Mg4Si3GeN8 in P1 | optB88-vdW (remark: doubtful: it includes the strain energy of another functional's geometry) | mixing energy relative to MgSiN₂ and MgGeN₂ in the Pna21 structure 5.199 meV atom⁻¹